DFT results

crystal  functional  log₁₀ of the hole density in cm⁻³  acceptor energy level [eV]  dopant supersaturation [eV]
4H-SiC, doped with 10^20.7 cm⁻³ Al, grown at 1200 °C with anion share 0.9  VASP (PBEsol)  20.70  0.160  0.799